Calculated properties

Mo0.5W0.5Se2/MoSe2 vdW heterojunction; r2SCAN+rVV10 with HSE06 band edges (remark: this method failed a lab check: barrier for holes); valence band offset of MoSe2 with respect to Mo0.5W0.5Se2: -0.192 eV